We ran r2SCAN on the (100) surface of PaPt5 in F-43m, #216 (outermost layer a half layer of Pt, subsurface 2 Pt) and found that its isotropic part of the surface stress tensor (positive for tension) is 1.2 N/m. When a C substitutional on As in SrZnAsF in P4/nmm, #129 is calculated with r2SCAN with HSE06 band edges (remark: further charges may be stable), the (0/-) CTL above the VBM is 0.40 eV and the (0/-) CTL below the CBM is 1.10 eV.